Simulation summary

crystal  space group  case  functional  remark  result
Pd₈Al₂₁  I4₁/a  (101) face, Al termination above PdAl₃  r²SCAN  -  work function 4.32 eV
L12 Cu₃Ag  Pm3̄m  dilute limit of Mn doping  r²SCAN  it replaces Ag  heat of solution ΔH_sol at the solubility limit -0.17 eV; change in volume on solute incorporation -2.2 Å³ per solute atom; solute magnetic moment 4.0 μ_B